Simulation summary

According to optB88-vdW+U, neutral H$_{\mathrm{i}}$ in Ti$_{2}$VO$_{6}$ [P4$_{2}$/mnm, No. 136] (cell size N$_{atoms}$ = 36) has a net spin moment of the cell of 5 μB and a largest spin moment on one atom of 1.223 μB. According to LDA, neutral Se$_{\mathrm{S}}$ (site 2 of 2) in Pb$_{7}$S$_{3}$Se$_{4}$ [C2/m, No. 12] (cell size N$_{atoms}$ = 42) has a calculated widest gap near the Fermi level of 0.235 eV and a calculated gap between filled and empty levels of 0.235 eV.